Calculated properties

| formula | system | theory | shortest Ni-Ni distance in the cluster [angstrom] | min. distance to a surface platinum atom [angstrom] | cluster charge by Bader (QTAIM) partitioning [e] | μ_spin(cluster), Hirshfeld [μB] | E_adh (vs. isolated cluster at its as-adsorbed geometry, positive if bound) [eV] |
|---|---|---|---|---|---|---|---|
| a 5-atom Ni cluster on Pt(111) | lowest flat-lying form | r2SCAN+rVV10 | 2.42 | 2.43 | 1.52 | 5.5 | 12.79 |